{"compound": "NbAl3", "space_group": "I4/mmm", "system": "D022 structure, in uniaxial strain normal to (110), lateral lattice held", "method": "DFT (PBEsol)", "true tensile stress at 1.2% strain [GPa]": 3.68, "true tensile stress at 3% strain [GPa]": 8.48, "true tensile stress at 6% strain [GPa]": 14.9, "true tensile stress at 9% strain [GPa]": 19.5, "true tensile stress at 12% strain [GPa]": 22.9, "true tensile stress at 15% strain [GPa]": 25.2}
{"compound": "NbN", "space_group": "Fm-3m", "system": "in uniaxial strain normal to (111), lateral lattice held", "method": "RPBE", "remark": "in r2SCAN the structure is unstable, or nearly so, even before it's strained", "true tensile stress at 36% strain [GPa]": 68.5, "true tensile stress at 39% strain [GPa]": 70.9, "true tensile stress at 42% strain [GPa]": 72.7, "true tensile stress at 45% strain [GPa]": 73.9, "true tensile stress at 48% strain [GPa]": 74.8, "true tensile stress at 51% strain [GPa]": 75.2}